SiH3CH2CHCH2 dissociation into CH2CHCH2 and SiH3 on the Ni-terminated (100) surface of δ-Ni2Si (lattice axes b < a < c) was studied in optB88-vdW//rev-vdW-DF2 (remark: not checked against measurements), where its ΔEr (each adsorbed species calculated separately) equals -0.08 eV.

Within r2SCAN+rVV10//rev-vdW-DF2, SiH2OC(CF3)(CHC(CF3)(O))_ad → hfac_ad + SiH2_ad at the copper (111) surface (hfac: hexafluoroacetylacetonate) (remark: not checked against measurements) is found to have a ΔEr (each adsorbed species calculated separately) of 0.39 eV.

the decomposition of surface-bound CH3 to surface-bound CH2 and hydrogen adatom on Ru(10-11) was studied in optB88-vdW//rev-vdW-DF2 (remark: not checked against measurements), where its ΔEr (each adsorbed species calculated separately) equals -0.21 eV.

Within optB88-vdW//r2SCAN+rVV10, the reaction O-H* + SiH2I2 → O-SiH2I* + HI on amorphous SiO2 film surface with an areal OH density of 4.1/nm² (slab cell with a surface area of 1.45 nm²) (remark: not checked against measurements; one patch of a glass that a learned potential made; the slab has a lower form) is found to have a ΔE_rxn (separated reactants → adsorbed products) of -0.81 eV, a reaction energy from the separated reactants to the separated products of -0.54 eV and a by-product desorption energy of 0.27 eV.

Within RPBE//rev-vdW-DF2, the reaction C2H5* → CH3* + CH2* on Al-terminated RuAl(100) (remark: not checked against measurements) is found to have a ΔEr (each adsorbed species calculated separately) of 0.40 eV.

Within HSE06-D3(BJ)//r2SCAN+rVV10, the reaction HfCl4 → HfCl3* + Cl* at a full inhibitor layer of acetic acid (bound by AcOH + OH* → C2H3O2* + H2O; 6.7 per nm²), less one molecule per cell, on amorphous HfO2 film surface with an areal OH density of 6.7/nm² (slab cell with a surface area of 1.19 nm²) (remark: not checked against measurements; one patch of a glass that a learned potential made) is found to have a ΔE_rxn (separated reactants → adsorbed products) of -0.54 eV.

the reaction AlH3(N(CH3)3)* → AlH2(N(CH3)3)* + H* on Co(0001) was studied in rev-vdW-DF2 (remark: this method puts whole depositions too far uphill), where its ΔEr (each adsorbed species calculated separately) equals -0.14 eV.

the decomposition of surface-bound NH2NH to surface-bound NH2N and hydrogen adatom on Ir(111) was studied in rev-vdW-DF2 (remark: not checked against measurements), where its ΔEr (each adsorbed species calculated separately) equals 0.21 eV.

the loss of one H atom from adsorbed C2H5 to the N/Ti-terminated TiN(100) surface, leaving C2H4* and H* was studied in optB88-vdW//rev-vdW-DF2 (remark: not checked against measurements), where its ΔEr (each adsorbed species calculated separately) equals 0.86 eV.

Within RPBE//rev-vdW-DF2, Al–N(CH3)2 bond scission in Al(N(CH3)2)2F* yielding Al(N(CH3)2)F* and N(CH3)2* on the Al/Rh-terminated RhAl(110) slab (remark: this method puts whole depositions too far uphill) is found to have a ΔEr (each adsorbed species calculated separately) of 0.24 eV.

Within RPBE//rev-vdW-DF2, the breakdown of adsorbed Al(N(CH3)2)2I into surface-bound Al(N(CH3)2)I and N(CH3)2 fragments on the aluminum-terminated (110) face of Al3Ta (remark: this method puts whole depositions too far uphill) is found to have a ΔEr (each adsorbed species calculated separately) of 0.09 eV.

The reaction [C5H7O2]* + WCl5 → Cl* + [C5H7O2]WCl4* at a full inhibitor layer of acetylacetone (enol) (bound by Hacac → C5H7O2* + ½ H2; 2.7 per nm²) on bare W(110) (1.48 nm² cell) was studied in optB88-vdW//r2SCAN+rVV10 (remark: not checked against measurements), where its ΔE_rxn (separated reactants → adsorbed products) equals -0.73 eV.

Within optB88-vdW//rev-vdW-DF2, the reaction H2O* → OH* + H* on Rh(111) precovered with 9.9 CO per nm² (1.01 nm² cell) (remark: not checked against measurements) is found to have a ΔEr (each adsorbed species calculated separately) of 0.74 eV.

the reaction SiH2* → SiH* + H* on Ni/Si-terminated NiSi(010) (axes b < a < c) was studied in rev-vdW-DF2 (remark: not checked against measurements), where its ΔEr (each adsorbed species calculated separately) equals -0.16 eV.

Within optB88-vdW//rev-vdW-DF2, the reaction of Mo(CH2CHCH2)* with H* forming Mo* and CH3CHCH2* on Mo(110) (remark: this method puts whole depositions too far uphill) is found to have a ΔEr (each adsorbed species calculated separately) of 0.46 eV.

The reaction Ru(tmm)(CO)3 → Ru(tmm)(CO)2* + CO (Ru(tmm)(CO)3 = tricarbonyl(trimethylenemethane)ruthenium) at a full inhibitor layer of trimethoxy(propyl)silane (bound by Si(nPr)(OMe)3 + H* → SiC5H13O2* + CH4O; 2.0 per nm²), less one molecule per cell, on a-WO3 surface (4.1 OH nm⁻²) representing the native oxide of tungsten (slab cell with a surface area of 1.46 nm²) was studied in rev-vdW-DF2//r2SCAN+rVV10 (remark: not checked against measurements; a structure isn't fully relaxed; one patch of a glass that a learned potential made), where its ΔE_rxn (separated reactants → adsorbed products) equals 1.08 eV.

Within HSE06-D3(BJ)//r2SCAN+rVV10, the etch step HBr(g) → Br (on 2 Zr) + H (on 1 O) (HBr splitting its H-Br bond, starting over Zr and O) on clean monoclinic ZrO2(001) surface (1.07 nm² slab model) (remark: not checked against measurements; the surface is metastable, as it has a lower form) is found to have a ΔE_rxn from isolated reactants to product of -2.49 eV.

Within optB88-vdW//rev-vdW-DF2, the reaction Co(tmeda)Cl2* + Al* → Co(tmeda)Cl* + AlCl* on Al/Co-terminated CoAl(110) (tmeda: tetramethylethylenediamine) (remark: this method puts whole depositions too far uphill) is found to have a ΔEr (each adsorbed species calculated separately) of -1.50 eV.

The reaction Si-H + HF → Si-F + H2 of one molecule with one Si-H bond in SiN:H (amorphous, H content 20 at.%, model Si44N62H26) (minimum over the sampled bonds of this type) was studied in r2SCAN+rVV10 (remark: this method missed its lab check on reaction energies; the glass is a bond-switching model), where its ΔE_rxn (vs. free molecule + empty glass, by-product removed to the gas phase, negative = favourable) equals -1.69 eV.

scission of surface-bound CH3OH into surface-bound CH3 and OH on the Al/Ir termination of IrAl(110) was studied in rev-vdW-DF2 (remark: not checked against measurements), where its ΔEr (each adsorbed species calculated separately) equals -0.57 eV.

The reaction NH2* + H* → NH3(g) (recombinative desorption) at two neighbouring top atoms (Ga-NH2 and Ga-H) on otherwise H-covered GaN(0001), with one Al atom in the nearest like top site that isn't bonded to the site (H on three top atoms in four, 1.05 nm² cell) was studied in rev-vdW-DF2//r2SCAN+rVV10 (remark: not checked against measurements; the surface rearranged as it relaxed), where its energy change of reaction, final state = separated products equals 2.64 eV, its E_rxn, adsorbed final state, no desorption equals 0.89 eV and its product desorption energy equals 1.75 eV.

Within r2SCAN+rVV10, the reaction Sn (adatom) + Ga (top layer) → Sn (top layer) + Ga (adatom) (an adatom's exchange into the top layer) on bare GaAs(110) surface (lateral cell area of 1.35 nm²) (remark: not checked against measurements) is found to have a reaction energy (ΔE_rxn) of 0.04 eV.

The reaction O-H* + MoOCl4 → O-MoOCl3* + HCl at a full inhibitor layer of bis(dimethylamino)dimethylsilane (bound by SiMe2(NMe2)2 + H* → SiC4H12N* + C2H7N; 1.8 per nm²) on amorphous Al2O3 film surface with an areal OH density of 7.2/nm² (slab cell with a surface area of 1.11 nm²) was studied in HSE06-D3(BJ)//r2SCAN+rVV10 (remark: not checked against measurements; one patch of a glass that a learned potential made; the slab has a lower form), where its reaction energy from the separated reactants to the separated products equals -0.64 eV.

the reaction Co(iPr-amd)2* + H* → Co(iPr-amd)* + HiPr-amd* on Co/Si-terminated CoSi(100) (HiPr-amd: N,N'-diisopropylacetamidine, iPr-amd: N,N'-diisopropylacetamidinate) was studied in r2SCAN+rVV10//rev-vdW-DF2 (remark: this method puts whole depositions too far uphill; the energy of spin polarization is rev-vdW-DF2's; close to its periodic image, so may depend on the cell's size; the slab's lower magnetic state isn't used), where its ΔEr (each adsorbed species calculated separately) equals -0.63 eV.